Calculated properties

Pb4MgS2Se3 (R3m), (11-20) slab, film 6.2 angstroms in thickness; LDA (remark: doubtful: it includes the strain energy of another functional's geometry); surface energy σ: 0.64 J/m²
A15 Mo3Sn (Pm-3n), Ta substituting for Sn, 1 in 8; PBEsol; density of states within about 0.4 eV of the Fermi energy: 0.613 states/eV per atom